Computed values

Calculations on Li4Mn3Fe(BO3)4 [P1] with r²SCAN+U yield a compression modulus of 98 GPa.

With DFT-r2SCAN, we obtain for Gd6WO12 [R-3] a compression modulus of 150 GPa.

With DFT-r2SCAN, we obtain for X1-erbium oxyorthosilicate a compression modulus of 148 GPa.

With DFT-r2SCAN, we obtain for Nb3Sb [Pm-3n] a compression modulus of 181 GPa.

With DFT-r2SCAN, we obtain for Nb4Fe4Si7 [I4/mmm] a compression modulus of 192 GPa.

With r²SCAN+rVV10, we obtain for Sc2MoO6 [P321] a compression modulus of 170 GPa.

Calculations on Sc2Zr3Ge4 [Pnma] with DFT-r2SCAN yield a compression modulus of 108 GPa.

With DFT-r2SCAN, we obtain for ErBiO3 [R3c] a compression modulus of 56 GPa.

With DFT-r2SCAN, we obtain for LaMg3Ga2 [C2/m] a compression modulus of 54 GPa.

Calculations on SrCaMgAs2 [Cmc2_1] with r²SCAN+rVV10 yield a compression modulus of 45 GPa.

With r²SCAN+U, we obtain for CaHoV2O6 [Pc] a compression modulus of 195 GPa.

With DFT-r2SCAN, we obtain for Sr4Zn3Si5 [P-6m2] a compression modulus of 54 GPa.

Calculations on NiGeSb [Pbca] with r²SCAN+rVV10 yield a compression modulus of 113 GPa.

With r²SCAN+rVV10, we obtain for InSe3 [P1] a compression modulus of 20 GPa.

With r²SCAN+rVV10, we obtain for CdBeSe2 [I-42d] a compression modulus of 66 GPa.

Calculations on tetragonal GeS2 [I-42d] with DFT-PBEsol yield a compression modulus of 21 GPa. As measured, GeS2 (amorphous) has a bulk modulus of 13.5 GPa.

With DFT-PBEsol, we obtain for PdAg2S [Cmcm] a compression modulus of 102 GPa.

With r²SCAN+rVV10, we obtain for P2-sodium cobalt oxide a compression modulus of 164 GPa.

Calculations on LaCuSe2 [P21/c] with DFT-r2SCAN yield a compression modulus of 63 GPa.

Calculations on Sc6SbSe4 [Cmcm] with DFT-r2SCAN yield a compression modulus of 78 GPa.

With DFT-r2SCAN, we obtain for Sc6Ni2Sn [Immm] a compression modulus of 79 GPa.

Calculations on filled Re3B-type V3PN with DFT-r2SCAN yield a compression modulus of 248 GPa.

With DFT-r2SCAN, we obtain for TiSnO4 [P-42_1m] a compression modulus of 219 GPa.

Calculations on Ho2MgSn2 [P4/mbm] with r²SCAN+rVV10 yield a compression modulus of 70 GPa.

With DFT-r2SCAN, we obtain for K4U5O15(TeO3)2 [P-1] a compression modulus of 36 GPa.

Calculations on rock-salt baria with DFT-r2SCAN yield a compression modulus of 76 GPa. Experimentally, it has a bulk modulus of 69 GPa (NaCl type).

Calculations on Cd2SnSiP4 [I-4] with DFT-r2SCAN yield a compression modulus of 74 GPa.

Calculations on monoclinic AlNbO4 [C2/m] with DFT-r2SCAN yield a compression modulus of 193 GPa.

With r²SCAN+U, we obtain for tetragonal Sr8Fe8O23 a compression modulus of 157 GPa.

Calculations on CdZnSe2 [P-4m2] with r²SCAN+rVV10 yield a compression modulus of 60 GPa.

Calculations on Zr5Al [Cmmm] with DFT-r2SCAN yield a compression modulus of 98 GPa.

With DFT-r2SCAN, we obtain for Be2PbGeAs4 [I-4] a compression modulus of 68 GPa.